Calculated properties

[r²SCAN] solute Mn at the Σ9 (111)/(-1-15) asymmetric grain boundary ([1-10] tilt axis) in fcc copper, solute on the Cu site 3.4 Å away from the interface plane, boundary area of 1.00 nm² per solute atom (remark: this method missed its lab check): segregation energy from a substitutional site in bulk Cu (negative if bound) = -0.09 eV
[r²SCAN] Al solute atom at a CSL interface of Cu(111) and Mo(110), substituting on the most open Cu site, one solute atom per 1.11 nm², matched at 10:8 surface cells, rotated by 5.3°, Mo strained by 0.3% and -1.7% (remark: not checked against measurements; an idealized interface, with no sites tried inside the Mo): segregation energy from a substitutional site in bulk Cu (negative if bound) = -0.19 eV
[r²SCAN] Ta at the Cu(111)/β-Si3N4(0001) coincidence interface, lowest-energy interstitial position, area per solute 0.50 nm², commensurate at 9:1 surface cells, twist angle of 0°, in-plane strains of -0.3% and -0.3% in Si3N4 (remark: not checked against measurements; an idealized interface, with no sites tried inside the Si3N4): segregation energy from a substitutional site in bulk Cu (negative if bound) = 0.42 eV
[r²SCAN] Cl at the Cu(111)/α-quartz SiO2(0001) coincidence interface with O-terminated SiO2, substituting at the most open Cu lattice site, areal density one solute per 0.66 nm², 4:1 cell matching, rotation angle 0°, SiO2 in-plane strains of 2.8% and 2.8% (remark: not checked against measurements; an idealized interface, with no sites tried inside the SiO2): segregation energy from a substitutional site in bulk Cu (negative if bound) = 0.18 eV
[r²SCAN] Al solute atom at a CSL interface of Cu(111) and Ru(0001), one solute per 0.72 nm² of interface, lattice-matched at 13:12 surface cells with a 16.1° twist, mismatch strain of -2.7% and -2.7% taken up by Ru (remark: not checked against measurements; an idealized interface, with no sites tried inside the Ru): segregation energy from a substitutional site in bulk Cu (negative if bound) (most stable site) = -0.37 eV
[PBEsol] S-segregated Cu(111)/wz-AlN(0001) coincidence interface, Al-terminated, 1 solute per 0.72 nm², 13:9 surface unit cell match, twist angle 13.9°, AlN strain -2.2% and -2.2% (remark: not checked against measurements; an idealized interface, with no sites tried inside the AlN): segregation energy from a substitutional site in bulk Cu (negative if bound) (most stable site) = -1.12 eV
[r²SCAN] Ti at the Cu(111)/Ta2N(0001) coincidence interface (trigonal Ta2N, Ta-terminated), 1 solute per 0.72 nm², 13:9 surface unit cell match, twist angle 13.9°, Ta2N strain -1.2% and -1.2% (remark: not checked against measurements; an idealized interface, with no sites tried inside the Ta2N): segregation energy from a substitutional site in bulk Cu (negative if bound) (most stable site) = -0.40 eV
[r²SCAN] Ru at the coincidence interface of Cu(111) with bcc Ta(110), substituting on the most compressed Cu site, one solute atom per 0.78 nm², matched at 14:10 surface cells, rotated by 10.2°, Ta strained by 3.1% and -2.7% (remark: not checked against measurements; an idealized interface, with no sites tried inside the Ta): segregation energy from a substitutional site in bulk Cu (negative if bound) = 0.06 eV
[r²SCAN] Ag at the coincidence interface of Cu(111) with Ti-terminated TiN(111), most stable interstitial site, one solute atom per 0.66 nm², matched at 4:3 surface cells, rotated by 30°, TiN strained by -2.4% and -2.4% (remark: not checked against measurements; an idealized interface, with no sites tried inside the TiN): segregation energy from a substitutional site in bulk Cu (negative if bound) = 1.35 eV
[r²SCAN] Ag segregated to the coincidence interface between Cu(111) and C-terminated 3C-SiC(-1-1-1), substituting on the most compressed Cu site, one solute atom per 0.72 nm², matched at 13:9 surface cells, rotated by 13.9°, SiC strained by -1.4% and -1.4% (remark: not checked against measurements; an idealized interface, with no sites tried inside the SiC): segregation energy from a substitutional site in bulk Cu (negative if bound) = 0.15 eV
[r²SCAN] P at the coincidence interface of Cu(111) with Ta-terminated WC-type TaN(0001), most stable interstitial site, one solute atom per 0.66 nm², matched at 4:3 surface cells, rotated by 30°, TaN strained by -0.6% and -0.6% (remark: not checked against measurements; an idealized interface, with no sites tried inside the TaN): segregation energy from a substitutional site in bulk Cu (negative if bound) = -0.44 eV